Relaxed structures from a DFT study of these cases:
- C on O's site with added H near the interface of amorphous SiO2 on amorphous InGaZnO4 (model 2)
- C on O's site near the interface of amorphous SiO2 on amorphous InGaZnO4 (model 2)

They can include metastable forms and reference structures, such as a clean host or a free molecule. Learned potentials proposed many of the starting structures, and made any amorphous part.

A periodic cell (CGa20HIn20O149Si35Zn20, charge +5), relaxed in r2SCAN:
246
Lattice="11 0 0 0 11 0 0 0 26.7144" pbc="T T T"
Zn 8.827 1.267 0.051
O 1.137 6.983 0.093
In 10.749 9.209 0.066
O 6.836 1.461 0.204
Zn 10.693 3.538 0.467
O 7.117 3.942 0.605
O 6.482 6.883 0.656
Zn 5.638 0.112 0.752
O 6.564 9.463 0.83
O 9.444 10.692 0.918
Zn 2.7 7.803 1.034
Ga 2.387 10.629 1.113
O 9.729 8.077 1.506
Zn 2.409 2.545 1.659
O 3.709 6.375 1.676
Zn 10.863 6.513 1.655
O 4.054 0.199 1.771
O 1.032 4.185 1.837
O 1.442 9.174 1.811
O 9.605 2.528 1.856
O 9.047 5.493 1.959
O 1.39 0.955 2.245
In 8.25 9.425 2.216
Zn 10.376 0.697 2.343
In 5.523 6.748 2.514
In 7.865 3.525 2.608
O 3.486 3.364 2.965
In 2.655 5.279 3.084
O 1.002 6.795 3.301
O 7.244 7.808 3.308
In 10.986 3.439 3.436
Ga 4.5 10.343 3.403
O 6.627 2.137 3.489
Ga 8.366 6.287 3.504
O 6.71 5.189 3.562
Ga 1.596 8.621 3.619
O 8.949 10.907 3.591
O 3.513 8.801 3.686
O 6.329 10.31 3.663
Zn 4.783 2.403 3.954
Zn 1.796 0.836 4.287
O 9.201 4.045 4.287
O 4.307 6.296 4.36
O 3.748 0.665 4.471
Ga 7.339 0.75 4.49
O 0.18 1.863 4.718
O 0.875 10.011 4.656
O 1.654 4.559 4.916
O 9.315 6.818 4.98
Zn 6.848 8.789 5.023
Zn 10.115 0.068 5.231
Ga 5.62 5.263 5.199
In 0.38 6.304 5.43
Ga 3.737 7.735 5.513
O 1.848 7.803 5.573
O 4.759 3.675 5.653
O 8.617 1.241 5.848
O 5.099 8.956 5.956
O 6.135 0.908 6.094
In 9.607 3.031 6.13
Ga 2.859 3.658 6.06
O 6.698 6.48 6.067
O 8.208 9.467 6.228
In 4.27 0.03 6.462
Ga 8.485 5.899 6.46
Ga 1.115 9.436 6.537
O 2.593 1.853 6.561
O 10.236 5.111 6.716
O 7.707 4.064 6.842
O 0.107 10.96 7.006
Zn 6.222 2.598 7.075
O 4.075 6.652 7.088
Zn 7.776 0.113 7.342
O 2.757 9.794 7.301
Zn 5.783 7.618 7.44
O 10.912 8.276 7.457
Ga 1.044 1.379 7.646
Ga 9.085 8.622 7.596
O 10.812 2.73 7.787
O 2.652 4.242 7.803
H 7.631 4.274 7.819
O 8.418 6.914 8.051
Zn 0.515 4.478 8.187
O 4.568 0.48 8.526
Zn 3.503 2.518 8.527
Ga 3.078 6.031 8.486
O 7.42 1.59 8.57
O 1.248 6.187 8.594
O 5.315 3.216 8.749
O 8.388 9.745 8.918
O 5.56 8.574 9.033
O 1.955 1.589 9.227
Ga 0.701 7.796 9.247
In 3.698 9.641 9.208
O 7.559 4.631 9.419
Ga 8.255 2.716 9.698
Ga 8.831 6.142 9.732
O 2.85 7.751 9.777
Ga 5.791 4.575 9.919
O 0.698 9.566 9.946
O 10.217 4.751 9.995
O 4.105 5.46 10.049
In 5.703 1.26 10.08
O 10.11 7.497 10.187
Zn 9.833 9.83 10.157
C 9.846 3.543 10.38
In 6.954 8.795 10.521
Ga 2.338 1.591 11.004
O 4.085 2.365 11.001
O 3.331 10.667 11.064
O 7.383 2.064 11.228
O 7.847 6.857 11.176
Ga 3.764 7.092 11.348
O 6.044 10.566 11.346
O 10.338 3.052 11.388
Ga 3.652 4.092 11.576
O 8.67 9.58 11.731
O 1.921 3.388 11.826
O 5.741 4.539 11.827
In 1.538 9.835 11.812
O 5.408 7.848 11.945
O 0.973 0.853 12.017
Zn 0.406 4.584 12.239
In 9.616 7.744 12.363
O 2.844 8.261 12.509
O 3.251 5.627 12.553
In 7.526 0.282 12.654
O 0.095 6.357 12.685
Zn 7.048 3.309 12.762
In 4.431 9.786 12.812
In 6.709 6.289 12.903
O 8.185 4.69 13.529
O 0.449 9.04 13.523
Zn 1.492 7.238 13.563
O 6.233 1.884 13.681
In 0.862 2.04 13.666
O 9.137 0.782 13.766
O 2.611 10.566 13.872
O 10.594 3.602 13.967
O 8.246 7.454 13.95
O 5.829 10.494 14.19
O 5.345 6.263 14.537
O 2.537 3.127 14.554
In 3.467 5.175 14.551
Si 1.324 9.965 14.613
Si 9.241 4.158 14.705
Si 5.765 0.966 14.929
O 0.314 0.223 14.968
Si 9.634 0.048 15.098
O 9.071 9.545 15.21
O 2.178 6.612 15.311
Si 8.261 8.164 15.432
O 4.299 1.363 15.506
O 8.358 3.055 15.489
O 9.786 5.186 15.836
Si 5.418 7.285 15.844
O 6.689 8.245 15.825
O 4.123 8.258 15.801
Si 3.312 2.555 15.88
O 1.603 9.097 15.934
O 6.763 1.103 16.191
O 4.166 3.982 16.21
Si 2.612 7.883 16.285
O 9.327 0.82 16.462
Si 8.129 1.887 16.584
O 8.933 7.401 16.665
O 2.266 2.178 17.004
O 5.288 6.24 17.076
Si 9.413 5.962 17.222
Si 4.833 4.763 17.547
O 2.588 7.567 17.831
O 6.036 3.849 18.01
O 8.273 5.153 18.037
O 8.183 2.479 18.071
O 0.402 0.834 18.288
O 10.613 6.245 18.26
Si 1.677 1.834 18.479
Si 7.538 3.844 18.638
O 3.643 4.836 18.602
O 1.21 3.206 19.184
O 2.836 1.079 19.331
O 9.808 9.757 19.315
Si 2.593 7.928 19.418
Si 10.71 0.099 19.564
O 3.053 9.446 19.661
Si 10.859 6.586 19.84
O 1.126 7.578 19.963
O 7.482 3.803 20.242
Si 3.766 5.361 20.152
O 3.632 6.96 20.165
Si 2.558 10.828 20.343
O 9.769 1.149 20.378
O 9.659 7.429 20.54
O 0.964 10.729 20.54
Si 1.181 3.947 20.626
O 5.239 5.05 20.635
O 0.102 5.16 20.593
Si 9.241 8.989 20.668
O 2.627 4.592 20.979
O 7.643 9.037 21.001
Si 6.479 4.38 21.378
O 0.915 2.799 21.739
O 3.246 0.112 21.767
Si 9.283 0.6 21.827
O 7.666 0.53 21.949
O 9.777 10.005 21.883
O 7.21 5.538 22.202
O 5.511 9.909 22.211
Si 7.11 10.007 22.207
O 5.873 3.195 22.304
Si 4.311 10.726 22.899
O 9.922 1.549 22.971
Si 0.362 2.27 23.143
O 9.457 4.953 23.381
O 8.764 7.392 23.396
Si 8.127 5.897 23.461
O 4.937 1.046 23.609
Si 5.285 2.616 23.664
O 7.65 9.684 23.724
O 1.267 1.218 24.027
O 3.616 9.829 24.066
O 3.881 3.321 24.184
O 0.4 3.517 24.184
Si 10.632 4.9 24.448
O 0.759 6.064 24.357
Si 8.728 8.67 24.375
O 6.393 2.905 24.831
O 7.335 5.652 24.828
O 10.142 9.245 24.853
O 2.989 7.38 24.975
Si 3.838 8.745 25.222
O 5.418 8.382 25.341
Si 1.878 6.322 25.483
Si 1.037 1.289 25.622
Si 3.344 3.489 25.685
O 8.037 8.146 25.811
O 2.611 4.907 25.909
O 10.059 4.923 26.01
O 10.606 1.877 26.127
O 2.25 2.325 26.264
O 1.272 10.854 26.347
Si 6.22 2.921 26.429
Si 6.555 8.238 26.456
O 4.607 3.165 26.71
In 8.149 5.715 26.667
O 3.44 9.3 26.708

A periodic cell (CGa20HIn20O149Si35Zn20, charge +5), relaxed in r2SCAN:
246
Lattice="11 0 0 0 11 0 0 0 26.7144" pbc="T T T"
Zn 8.866 1.236 0.046
O 1.187 6.958 0.086
In 10.795 9.177 0.067
O 6.869 1.435 0.206
Zn 10.722 3.518 0.448
O 7.144 3.919 0.593
O 6.491 6.853 0.658
Zn 5.689 0.091 0.793
O 6.605 9.436 0.848
O 9.47 10.652 0.907
Zn 2.759 7.757 1.038
Ga 2.432 10.59 1.091
O 9.812 8.062 1.536
Zn 2.456 2.53 1.62
Zn 10.914 6.463 1.64
O 3.76 6.337 1.709
O 4.089 0.14 1.788
O 9.64 2.485 1.822
O 1.085 4.168 1.8
O 1.49 9.141 1.8
O 9.09 5.491 1.909
O 1.419 0.931 2.204
In 8.3 9.373 2.228
Zn 10.4 0.662 2.316
In 7.914 3.486 2.575
In 5.588 6.684 2.55
O 3.468 3.305 3.006
In 2.72 5.256 3.128
O 1.03 6.753 3.324
O 7.321 7.759 3.305
In 0.108 3.365 3.407
Ga 4.514 10.273 3.425
O 6.654 2.106 3.47
Ga 8.456 6.229 3.507
O 6.799 5.148 3.553
Ga 1.612 8.57 3.598
O 8.963 10.894 3.584
O 3.53 8.716 3.682
O 6.337 10.246 3.705
Zn 4.812 2.381 3.98
O 9.337 4.093 4.148
Zn 1.83 0.774 4.208
O 4.414 6.195 4.407
O 3.762 0.617 4.465
Ga 7.332 0.707 4.485
O 0.897 9.959 4.631
O 0.244 1.815 4.708
O 1.656 4.548 4.942
O 9.322 6.762 5.048
Zn 6.833 8.681 5.056
Zn 10.142 0.106 5.196
Ga 5.854 5.155 5.27
In 0.357 6.258 5.461
Ga 3.77 7.642 5.483
O 1.866 7.757 5.63
O 4.753 3.657 5.663
O 8.633 1.254 5.822
In 9.393 3.128 6.011
O 6.681 6.688 6.029
O 5.01 8.983 5.98
O 6.152 0.947 6.109
Ga 2.897 3.678 6.065
O 8.16 9.495 6.233
O 7.459 4.202 6.336
In 4.3 0.046 6.463
Ga 8.38 5.884 6.528
Ga 1.093 9.381 6.499
O 2.673 1.863 6.571
O 10.17 5.002 6.769
O 0.061 10.92 6.972
Zn 6.277 2.728 7.07
O 4.069 6.652 7.129
Zn 7.731 0.149 7.324
O 2.608 10.042 7.371
Zn 5.735 7.673 7.465
O 10.871 8.273 7.456
Ga 1.238 1.155 7.566
Ga 9.047 8.646 7.581
O 10.834 2.593 7.686
O 2.579 4.247 7.812
O 8.404 6.936 8.079
Zn 0.511 4.486 8.171
H 10.329 2.239 8.432
O 4.553 0.515 8.542
O 7.455 1.694 8.508
Ga 3.034 6.055 8.487
Zn 3.493 2.557 8.55
O 1.211 6.229 8.551
O 5.307 3.26 8.775
O 8.347 9.768 8.918
O 5.505 8.617 9.059
O 1.883 1.647 9.215
Ga 0.67 7.827 9.244
In 3.652 9.685 9.212
O 7.533 4.707 9.521
Ga 8.142 2.868 9.69
Ga 8.809 6.178 9.755
O 2.792 7.794 9.775
Ga 5.75 4.639 9.93
O 10.245 4.752 9.931
O 0.653 9.607 9.94
In 5.683 1.308 10.074
O 4.051 5.498 10.059
O 10.102 7.509 10.215
Zn 9.79 9.85 10.156
C 9.832 3.564 10.341
In 6.92 8.835 10.528
Ga 2.303 1.6 10.996
O 4.034 2.4 10.98
O 3.281 10.707 11.065
O 7.338 2.121 11.21
O 7.825 6.918 11.198
Ga 3.72 7.124 11.345
O 6.012 10.612 11.347
O 10.272 3.084 11.376
Ga 3.602 4.121 11.581
O 8.641 9.619 11.737
O 1.872 3.407 11.824
O 5.675 4.578 11.847
In 1.491 9.859 11.812
O 5.364 7.881 11.946
O 0.927 0.879 12.008
Zn 0.365 4.602 12.255
In 9.586 7.782 12.385
O 2.803 8.293 12.504
In 7.505 0.32 12.647
O 3.191 5.659 12.559
O 0.048 6.372 12.705
Zn 6.992 3.348 12.765
In 4.396 9.816 12.811
In 6.677 6.327 12.907
O 8.151 4.717 13.522
O 0.417 9.059 13.528
Zn 1.464 7.249 13.557
O 6.216 1.897 13.674
In 0.837 2.057 13.669
O 9.119 0.804 13.762
O 2.577 10.592 13.868
O 10.557 3.615 13.959
O 8.214 7.482 13.965
O 5.802 10.509 14.188
O 5.32 6.292 14.542
O 2.511 3.146 14.552
In 3.446 5.198 14.553
Si 1.297 9.983 14.616
Si 9.207 4.181 14.697
Si 5.745 0.98 14.926
O 0.29 0.243 14.968
Si 9.611 0.072 15.096
O 9.042 9.573 15.217
O 2.155 6.635 15.307
Si 8.238 8.189 15.448
O 4.281 1.385 15.495
O 8.322 3.08 15.48
O 9.76 5.208 15.826
O 4.099 8.282 15.806
Si 3.29 2.571 15.876
Si 5.394 7.309 15.855
O 6.668 8.263 15.852
O 1.581 9.117 15.936
O 6.746 1.117 16.186
O 4.139 3.999 16.209
Si 2.589 7.901 16.286
O 9.313 0.853 16.456
Si 8.108 1.91 16.577
O 8.929 7.427 16.669
O 2.25 2.176 16.999
O 5.255 6.257 17.08
Si 9.401 5.982 17.218
Si 4.813 4.776 17.548
O 2.566 7.567 17.827
O 6.025 3.866 17.995
O 8.255 5.178 18.029
O 8.171 2.501 18.063
O 0.399 0.827 18.292
O 10.607 6.246 18.253
Si 1.674 1.827 18.479
Si 7.526 3.865 18.628
O 3.635 4.831 18.614
O 1.213 3.203 19.179
O 2.837 1.074 19.326
O 9.818 9.745 19.32
Si 2.586 7.922 19.417
Si 10.711 0.092 19.572
O 3.044 9.442 19.651
Si 10.855 6.574 19.838
O 1.125 7.562 19.969
O 7.476 3.816 20.229
Si 3.76 5.36 20.163
O 3.634 6.96 20.159
Si 2.563 10.824 20.341
O 9.763 1.136 20.384
O 9.658 7.416 20.54
O 0.969 10.733 20.548
Si 1.178 3.939 20.624
O 0.091 5.144 20.583
O 5.229 5.046 20.658
Si 9.249 8.977 20.674
O 2.615 4.598 20.986
O 7.654 9.025 21.009
Si 6.485 4.38 21.38
O 0.918 2.781 21.727
O 3.265 0.093 21.761
Si 9.291 0.585 21.838
O 9.789 9.992 21.888
O 7.676 0.512 21.972
O 7.23 5.534 22.195
O 5.527 9.881 22.218
Si 7.124 9.986 22.224
O 5.905 3.18 22.3
Si 4.326 10.706 22.897
O 9.939 1.532 22.978
Si 0.381 2.251 23.138
O 9.488 4.94 23.365
O 8.788 7.374 23.401
Si 8.153 5.877 23.455
O 4.957 1.026 23.596
Si 5.317 2.593 23.656
O 7.669 9.658 23.738
O 1.295 1.198 24.01
O 3.636 9.81 24.067
O 3.917 3.306 24.172
O 0.43 3.501 24.173
O 0.793 6.046 24.348
Si 10.662 4.884 24.435
Si 8.749 8.645 24.389
O 6.423 2.87 24.826
O 7.36 5.619 24.817
O 10.165 9.22 24.861
O 3.033 7.35 24.959
Si 3.873 8.719 25.215
O 5.457 8.372 25.342
Si 1.917 6.299 25.471
Si 1.071 1.258 25.607
Si 3.378 3.467 25.672
O 8.065 8.11 25.825
O 2.647 4.883 25.897
O 10.086 4.903 25.993
O 10.643 1.848 26.111
O 2.288 2.297 26.245
O 1.314 10.822 26.327
Si 6.251 2.891 26.423
Si 6.579 8.213 26.472
O 4.635 3.137 26.705
In 8.172 5.7 26.655
O 3.47 9.259 26.704

A periodic cell (CGa20HIn20O149Si35Zn20, charge +5), relaxed in r2SCAN:
246
Lattice="11 0 0 0 11 0 0 0 26.7144" pbc="T T T"
O 4.624 3.156 0.003
Zn 8.865 1.272 0.083
O 1.174 6.969 0.075
In 10.765 9.197 0.051
O 6.857 1.441 0.209
Zn 10.746 3.524 0.457
O 7.15 3.913 0.61
O 6.491 6.857 0.668
Zn 5.676 0.094 0.766
O 6.574 9.431 0.85
O 9.461 10.668 0.913
Zn 2.751 7.765 1.017
Ga 2.423 10.582 1.095
O 9.775 8.066 1.504
Zn 2.487 2.49 1.637
Zn 10.899 6.491 1.616
O 3.771 6.358 1.692
O 4.091 0.124 1.785
O 9.651 2.476 1.825
O 1.119 4.113 1.8
O 1.496 9.131 1.811
O 9.102 5.483 1.924
O 1.437 0.909 2.223
In 8.277 9.395 2.22
Zn 10.417 0.643 2.343
In 7.959 3.495 2.611
In 5.582 6.703 2.568
O 3.524 3.294 2.99
In 2.733 5.231 3.063
O 1.04 6.744 3.265
O 7.314 7.773 3.31
In 0.142 3.313 3.42
Ga 4.557 10.266 3.415
O 6.697 2.108 3.485
Ga 8.448 6.258 3.492
O 6.822 5.152 3.554
Ga 1.642 8.555 3.608
O 8.998 10.867 3.593
O 3.563 8.715 3.696
O 6.382 10.255 3.696
Zn 4.854 2.367 3.977
Zn 1.867 0.74 4.249
O 9.403 4.059 4.203
O 4.429 6.181 4.413
O 3.808 0.605 4.472
Ga 7.384 0.71 4.491
O 0.271 1.752 4.709
O 0.932 9.931 4.659
O 1.658 4.51 4.845
O 9.319 6.767 5.022
Zn 6.925 8.681 5.086
Zn 10.169 0.038 5.228
Ga 5.879 5.135 5.261
In 0.354 6.213 5.329
Ga 3.789 7.643 5.49
O 1.864 7.702 5.584
O 4.782 3.642 5.653
O 8.678 1.228 5.825
Ga 2.904 3.674 5.974
O 5.115 8.935 5.954
O 6.206 0.911 6.123
In 9.491 3.103 6.095
O 6.709 6.632 6.061
O 8.314 9.441 6.254
O 7.534 4.164 6.351
In 4.362 10.989 6.446
O 2.624 1.89 6.538
Ga 8.427 5.86 6.534
Ga 1.174 9.361 6.532
O 10.259 5.127 6.793
O 0.142 10.881 7.004
Zn 6.368 2.692 7.062
O 4.024 6.701 7.16
Zn 7.845 0.119 7.324
O 2.793 9.814 7.283
Ga 1.029 1.377 7.544
Zn 5.757 7.63 7.463
O 0.03 8.206 7.588
Ga 9.165 8.592 7.638
O 10.75 2.692 7.735
O 2.57 4.324 7.695
O 8.45 6.911 8.101
Zn 0.536 4.412 8.152
Zn 3.526 2.523 8.361
O 4.588 0.476 8.528
O 7.495 1.645 8.529
Ga 3.047 6.004 8.518
O 5.308 3.212 8.748
O 8.418 9.736 8.935
O 1.982 1.634 9.12
O 5.554 8.547 9.079
O 1.255 5.932 9.221
In 3.719 9.628 9.164
Ga 0.747 7.794 9.346
O 7.632 4.619 9.454
Ga 8.294 2.753 9.698
O 2.812 7.772 9.717
Ga 8.818 6.123 9.773
Ga 5.856 4.599 9.853
In 5.741 1.284 10.036
O 4.173 5.496 10.004
O 0.667 9.571 10.07
O 10.194 4.668 10.25
O 10.133 7.431 10.243
Zn 9.819 9.863 10.204
In 6.971 8.819 10.532
C 9.797 3.488 10.661
Ga 2.519 1.414 10.825
O 3.316 10.629 11.018
O 4.111 2.349 11.087
O 7.361 2.054 11.203
Zn 0.863 5.351 11.175
O 7.843 6.879 11.201
Ga 3.785 7.13 11.306
O 6.019 10.578 11.344
O 1.874 3.696 11.475
Ga 3.715 4.126 11.483
O 10.163 2.997 11.724
O 5.765 4.56 11.779
O 8.656 9.577 11.765
In 1.499 9.921 11.916
O 1.135 1.011 11.963
O 5.402 7.879 11.954
In 9.641 7.749 12.412
O 2.811 8.261 12.449
O 3.322 5.659 12.49
O 0.15 6.324 12.639
In 7.475 0.289 12.668
Zn 6.999 3.295 12.711
In 4.396 9.763 12.82
In 6.702 6.312 12.886
In 0.865 2.689 13.057
O 8.182 4.65 13.518
O 0.376 9.023 13.549
Zn 1.474 7.279 13.564
O 6.196 1.907 13.685
O 9.056 0.849 13.761
O 2.531 10.478 13.864
O 8.255 7.427 13.993
O 5.728 10.526 14.201
O 2.429 3.323 14.462
O 10.503 3.422 14.504
In 3.482 5.265 14.498
O 5.363 6.283 14.527
Si 1.223 9.984 14.667
Si 8.996 4.186 14.846
Si 5.641 1.009 14.909
O 0.214 0.177 15.046
Si 9.576 0.117 15.091
O 8.957 9.616 15.193
H 0.049 3.62 15.282
O 2.137 6.622 15.301
O 4.139 1.453 15.359
Si 8.221 8.212 15.445
O 8.038 3.155 15.598
Si 3.17 2.644 15.78
Si 5.389 7.306 15.84
O 4.08 8.257 15.766
O 6.643 8.278 15.816
O 9.625 5.232 15.9
O 1.554 9.092 15.966
O 6.56 1.122 16.239
O 4.075 4.025 16.182
Si 2.575 7.89 16.282
O 9.175 0.906 16.429
Si 7.932 1.894 16.63
O 8.871 7.478 16.716
O 2.137 2.267 16.922
O 5.242 6.25 17.058
Si 9.297 6.034 17.296
Si 4.756 4.78 17.531
O 2.585 7.546 17.822
O 5.951 3.864 18.012
O 8.067 2.48 18.116
O 8.165 5.198 18.086
O 0.342 0.869 18.257
O 10.54 6.255 18.286
Si 1.624 1.863 18.423
O 3.59 4.87 18.607
Si 7.444 3.863 18.664
O 2.804 1.091 19.234
O 1.185 3.225 19.168
O 9.799 9.768 19.311
Si 2.575 7.938 19.403
Si 10.683 0.125 19.548
O 3.024 9.464 19.609
Si 10.837 6.593 19.861
O 1.106 7.584 19.943
Si 3.734 5.383 20.161
O 3.608 6.984 20.176
O 7.427 3.815 20.261
Si 2.549 10.857 20.284
O 9.742 1.162 20.376
O 0.957 10.77 20.504
Si 1.162 3.947 20.622
O 0.083 5.162 20.599
O 9.651 7.444 20.565
O 5.202 5.069 20.656
Si 9.239 9.008 20.673
O 2.599 4.604 20.982
O 7.643 9.053 20.996
Si 6.439 4.396 21.405
O 3.258 0.125 21.705
O 0.909 2.784 21.721
Si 9.276 0.611 21.832
O 9.781 10.021 21.881
O 7.662 0.537 21.966
O 7.19 5.545 22.22
O 5.508 9.91 22.184
Si 7.105 10.011 22.21
O 5.852 3.196 22.313
Si 4.299 10.72 22.862
O 9.927 1.552 22.973
Si 0.373 2.261 23.137
O 9.46 4.949 23.378
O 8.758 7.385 23.401
Si 8.127 5.888 23.471
O 4.917 1.032 23.591
Si 5.283 2.597 23.671
O 7.641 9.672 23.722
O 1.284 1.206 24.011
O 3.617 9.798 24.02
O 3.888 3.312 24.186
O 0.419 3.514 24.164
O 0.771 6.054 24.342
Si 10.643 4.89 24.439
Si 8.72 8.662 24.381
O 6.396 2.872 24.835
O 7.342 5.631 24.839
O 10.138 9.239 24.843
O 3.017 7.35 24.941
Si 3.854 8.724 25.188
O 5.435 8.369 25.338
Si 1.9 6.304 25.461
Si 1.061 1.263 25.61
Si 3.36 3.474 25.688
O 8.041 8.134 25.817
O 2.622 4.889 25.904
O 10.08 4.904 26.002
O 10.637 1.864 26.108
O 2.285 2.29 26.25
O 1.292 10.826 26.334
Si 6.241 2.9 26.437
Si 6.559 8.211 26.47
In 8.164 5.694 26.673
O 3.446 9.273 26.672

A periodic cell (CGa20HIn20O149Si35Zn20, charge +5), relaxed in r2SCAN:
246
Lattice="11 0 0 0 11 0 0 0 26.7144" pbc="T T T"
O 4.628 3.159 0.019
Zn 8.893 1.286 0.138
O 1.194 6.983 0.078
In 10.808 9.219 0.082
O 6.882 1.473 0.24
Zn 10.722 3.538 0.456
O 7.13 3.962 0.601
O 6.471 6.878 0.639
Zn 5.71 0.12 0.806
O 6.63 9.468 0.818
Zn 2.769 7.787 1.016
O 9.53 10.697 0.969
Ga 2.437 10.611 1.063
O 9.787 8.064 1.502
Zn 10.907 6.48 1.611
Zn 2.424 2.544 1.656
O 3.747 6.353 1.693
O 4.104 0.127 1.77
O 9.61 2.52 1.815
O 1.064 4.188 1.814
O 1.493 9.151 1.775
O 9.08 5.501 1.918
O 1.467 0.914 2.155
In 8.309 9.402 2.211
Zn 10.42 0.727 2.436
In 5.566 6.701 2.539
In 7.902 3.522 2.591
O 3.433 3.332 3.041
In 2.691 5.286 3.112
O 1.005 6.766 3.299
O 7.287 7.794 3.268
Ga 4.503 10.273 3.406
O 6.629 2.137 3.456
In 0.074 3.443 3.453
O 6.779 5.18 3.55
Ga 8.427 6.281 3.484
Ga 1.593 8.576 3.577
O 8.91 10.889 3.605
O 3.511 8.72 3.667
O 6.319 10.275 3.686
Zn 4.795 2.391 3.972
Zn 1.835 0.753 4.187
O 9.302 4.117 4.21
O 3.758 0.623 4.449
O 4.379 6.196 4.402
Ga 7.311 0.737 4.466
O 0.167 1.687 4.456
O 0.886 9.946 4.623
O 1.57 4.548 4.915
O 9.283 6.851 5.005
Zn 6.846 8.72 5.023
Zn 10.077 0.095 5.214
Ga 5.825 5.169 5.267
In 0.301 6.298 5.438
Ga 3.743 7.663 5.465
O 1.84 7.74 5.61
O 4.713 3.658 5.663
O 8.594 1.314 5.801
O 5.025 8.986 5.92
Ga 2.83 3.649 5.991
O 6.65 6.733 5.996
O 6.111 0.965 6.101
In 9.316 3.206 6.116
O 8.175 9.543 6.216
In 4.28 0.014 6.428
O 7.377 4.263 6.359
O 2.505 1.856 6.485
Ga 8.331 5.974 6.511
Ga 1.109 9.418 6.491
O 10.079 5.183 6.802
O 0.048 10.934 6.946
Zn 6.208 2.754 7.063
O 4.06 6.684 7.123
Zn 7.718 0.214 7.283
O 2.708 9.866 7.297
Zn 5.713 7.727 7.428
Ga 0.927 1.419 7.512
O 10.906 8.301 7.492
O 10.699 2.771 7.647
Ga 9.088 8.71 7.551
O 2.605 4.197 7.762
O 8.343 7.052 8.075
Zn 0.393 4.493 8.197
Zn 3.443 2.436 8.387
Ga 3.025 5.944 8.388
O 4.486 0.599 8.512
O 7.368 1.711 8.505
O 1.229 6.17 8.632
O 5.24 3.269 8.832
O 8.39 9.851 8.889
O 5.474 8.723 8.993
O 1.839 1.553 9.128
In 3.604 9.746 9.185
Ga 0.708 7.826 9.256
O 7.545 4.739 9.422
Ga 8.182 2.845 9.618
Ga 8.79 6.221 9.697
O 2.698 7.887 9.83
Ga 5.79 4.679 9.897
O 10.178 4.794 10.028
O 4.088 5.567 10.005
O 0.65 9.638 9.953
In 5.57 1.425 10.092
Zn 9.822 9.94 10.123
O 10.13 7.497 10.228
In 6.968 8.97 10.358
C 9.71 3.649 10.458
Ga 2.025 1.94 10.87
O 3.875 2.496 11.074
O 7.778 7.033 11.107
O 3.346 10.684 11.081
O 7.312 2.178 11.206
Ga 3.398 4.278 11.318
Ga 3.595 7.258 11.335
O 6.048 10.696 11.269
O 1.647 3.734 11.363
O 9.971 3.255 11.599
O 8.65 9.656 11.704
O 5.881 4.704 11.827
O 5.266 8.035 11.817
In 1.506 10.002 11.782
O 0.882 1.031 11.972
In 9.596 7.816 12.323
Zn 0.241 4.559 12.407
O 3.221 5.718 12.484
In 7.516 0.395 12.571
O 2.787 8.403 12.632
In 6.444 6.552 12.681
In 4.449 9.905 12.698
Zn 7.04 3.427 12.753
O 10.938 6.337 12.907
O 0.361 9.086 13.412
Zn 1.452 7.24 13.543
O 6.299 2.001 13.74
In 1.094 1.713 13.906
H 8.52 5.412 13.946
O 8.202 7.091 13.879
O 8.878 0.506 14.016
O 8.468 4.424 13.971
O 2.295 10.841 13.964
O 10.856 3.311 14.126
O 5.777 10.571 14.117
O 2.675 3.132 14.456
In 3.514 5.135 14.453
O 5.328 6.27 14.464
Si 1.139 9.91 14.626
Si 5.763 1.014 14.906
Si 9.616 3.777 15.05
O 0.087 0.042 15.17
O 9.206 9.097 15.175
O 2.22 6.527 15.263
Si 9.45 10.7 15.255
Si 8.245 7.822 15.379
O 4.278 1.339 15.475
O 6.706 8.202 15.696
Si 3.371 2.587 15.849
O 8.806 2.642 15.806
Si 5.421 7.258 15.801
O 4.129 8.224 15.814
O 1.578 8.957 15.821
O 10.173 4.872 16.091
O 6.668 1.124 16.227
O 4.261 3.969 16.176
Si 2.616 7.794 16.244
O 8.723 6.885 16.567
O 9.003 0.201 16.711
Si 8.117 1.546 16.786
O 2.236 2.233 16.909
O 5.394 6.202 17.02
Si 9.541 5.716 17.34
Si 4.951 4.728 17.516
O 2.55 7.523 17.795
O 6.174 3.833 17.968
O 0.396 0.886 18.241
O 8.568 4.778 18.2
O 8.079 2.146 18.263
O 10.63 6.373 18.31
Si 1.696 1.863 18.418
O 3.756 4.801 18.562
Si 7.597 3.611 18.739
O 2.877 1.082 19.215
O 1.267 3.23 19.155
O 9.867 9.764 19.326
Si 2.652 7.926 19.375
Si 10.751 0.123 19.541
O 3.11 9.454 19.557
Si 10.93 6.627 19.902
O 1.221 7.585 20.011
Si 3.852 5.366 20.103
O 3.737 6.967 20.065
O 7.466 3.635 20.327
Si 2.629 10.837 20.255
O 9.831 1.172 20.373
O 1.037 10.751 20.467
Si 1.25 3.962 20.61
O 5.317 5.052 20.604
O 0.161 5.168 20.584
O 9.753 7.467 20.625
Si 9.318 9.024 20.707
O 2.694 4.627 20.926
O 7.721 9.066 21.02
Si 6.494 4.341 21.414
O 3.331 0.105 21.673
O 1.002 2.815 21.723
Si 9.345 0.638 21.833
O 9.863 10.054 21.895
O 7.73 0.553 21.961
O 7.27 5.501 22.184
O 5.579 9.921 22.2
Si 7.175 10.029 22.228
O 5.824 3.203 22.335
Si 4.345 10.71 22.86
O 9.983 1.608 22.952
Si 0.434 2.301 23.135
O 9.52 4.966 23.361
O 8.771 7.391 23.389
Si 8.171 5.881 23.453
O 4.928 1.027 23.603
Si 5.275 2.594 23.695
O 7.714 9.699 23.738
O 1.322 1.234 24.009
O 3.633 9.782 23.989
O 3.881 3.305 24.205
O 0.472 3.546 24.169
O 0.806 6.081 24.343
Si 10.683 4.915 24.443
Si 8.762 8.652 24.393
O 6.395 2.869 24.846
O 7.375 5.609 24.809
O 3.058 7.348 24.946
O 10.181 9.205 24.87
Si 3.878 8.732 25.179
O 5.467 8.411 25.314
Si 1.927 6.32 25.473
Si 1.073 1.282 25.609
Si 3.363 3.483 25.709
O 8.061 8.108 25.811
O 2.639 4.904 25.918
O 10.097 4.933 25.995
O 10.646 1.88 26.101
O 2.279 2.315 26.267
O 1.319 10.833 26.292
Si 6.245 2.915 26.448
Si 6.577 8.238 26.457
In 8.169 5.728 26.657
O 3.466 9.282 26.659
